First-principles data

Calculations on a S_Se^0 center (site 3 of 4) in TaPt2S2Se4 (space group Cm) (supercell size: 27 atoms, reference: pure elements) with r2SCAN (remark: doubtful: it includes the strain energy of another functional's geometry) yield a formation energy of -0.02 eV. With r2SCAN, we obtain for a sheet of 2H-cadmium iodide (layer count 4) an ionization energy of 6.60 eV. Calculations on a sheet of PtNb2S6 (space group C2/m) (layer count 2) with r2SCAN+rVV10 yield a density of states within about 0.2 eV of the Fermi level of 0.134 states/eV per atom. With PBEsol, we obtain for an ordered AlP0.75As0.25(11-20) slab (space group P3m1) (5.8 Å thin film) an ionization energy of 5.66 eV. With optB88-vdW, we obtain for ordered In0.5Ga0.5As (space group Pmm2) a calculated gap between filled and empty levels of 0.000 eV. With GAM, we obtain for an Ag2CdGeSe3Te(010) slab (space group Cm) (4.2 Å thin film) (remark: doubtful: it includes the strain energy of another functional's geometry) a surface energy of 0.28 J/m². Calculations on an Ag3CuAl2(110) slab (space group P4mm) (8.6 Å thin film) with HSE06 (remark: doubtful: it includes the strain energy of another functional's geometry) yield a surface energy of 0.95 J/m². With r2SCAN, we obtain for an O_F center (4-fold site) in NaF3 (space group R-3m) (1/24 substitution) a net spin moment of the cell of 1 μB and a largest spin moment on one atom of 0.562 μB. Calculations on CaAgCuSi2 (space group I-4m2) with r2SCAN+rVV10+SOC yield a formation energy of -0.34 eV per atom. Calculations on Rb2MnI6 (space group Fm-3m) with PET-OMat-S (machine-learned potential) yield a volume of 42.1 Å³ per atom. With r2SCAN, we obtain for a V_Ti^0 center in TiGaF6 (space group R-3) (supercell of 32 atoms) a mean outward shift of the defect site's first shell of neighbours of 0.292 Å and a largest shift of a host atom of 0.311 Å. Calculations on an alpha-tantalum(001) slab (14.8 Å thin film) with r2SCAN+SOC yield a calculated band gap of 0.00 eV. Measurements on bulk Ta (Im-3m) find a band gap of 0 eV (a metal, no gap). With LAK, we obtain for TaSbO5 (space group Pmc21) an electron effective mass of 0.47 electron masses. Calculations on Nb2Cr3Mo (space group R-3m) with PET-OMat-S (machine-learned potential) yield a transverse speed of sound in a polycrystal of 2.523 km/s and an elastic Debye temperature of 345.3 K. Calculations on an ordered Hg0.2Zn0.8Te(100) slab (space group Imm2) (8.7 Å thin film) with HSE03 (remark: doubtful: it includes the strain energy of another functional's geometry) yield a surface energy of 0.23 J/m². Calculations on SrYAu2Al2 (space group Pmn21) with r2SCAN+rVV10 (remark: doubtful: it includes the strain energy of another functional's geometry) yield an energy of mixing from SrAuAl and YAuAl in the Pnma structure of 39.99 meV/atom. With HLE17, we obtain for a V_Se^0 center (site 3 of 3) in ordered ZnS0.25Se0.75 (space group Cm) (supercell of 32 atoms) a calculated widest gap near the Fermi level of 2.449 eV and a calculated gap between filled and empty levels of 2.449 eV. With PBEsol, we obtain for Nb4W2RuCu (space group R-3m) a density of states within about 0.4 eV of the Fermi level of 0.604 states/eV per atom. With HSE06, we obtain for Hf4CuGa (space group P4/mcc) (remark: doubtful: it includes the strain energy of another functional's geometry) a formation energy of -0.21 eV per atom. With r2SCAN, we obtain for a V_Ni^0 center (site 2 of 3) in Ni3Au3InSn5 (space group P3m1) (supercell size: 36 atoms, reference: pure elements) a formation energy of 0.66 eV. Calculations on HfZr2Ag (space group P4/mmm) with HSE06 (remark: doubtful) yield a mean Fermi velocity of 3.001 10⁵ m/s. Calculations on an Au_Ag center in LuAgSn (space group P-62m) (x_Au = 11.1%) with PBEsol yield a density of states within about 0.4 eV of the Fermi level of 0.195 states/eV per atom. With PET-MAD-S 1.6 (machine-learned potential), we obtain for a SrAu2Al2(100) slab (space group P4/nmm) (6.7 Å thin film) a surface energy of 0.96 J/m². Calculations on the (100) surface of ScNb2Si2 (space group P4/mbm) (17.1 Å film) with LDA yield a density of states within about 0.2 eV of the Fermi level of 0.726 states/eV per atom.